Calculated properties

Ti6AlBi2 (space group P-62m, hexagonal)
functional: r²SCAN
ρλ along the worst axis: 221 ×10⁻¹⁶ Ω m²

NiC2N4H2 (space group Pnnm, orthorhombic)
functional: r²SCAN
n(H 1s) per atom summed over filled states: 0.5
H 1s-band center vs. VBM (occupied states): -8.97 eV

Li4RhF7 (space group F-43m, cubic)
functional: r²SCAN
E_hull: 36 meV atom⁻¹
cohesive energy E_c: 4.19 eV per atom
theoretical density: 3.04 g/cm³

Ti4MoCo3 (space group P4/mmm, tetragonal)
functional: r²SCAN
magnetisation μ_0M: 0.22 T
electron spin polarisation at ε_F: 28 %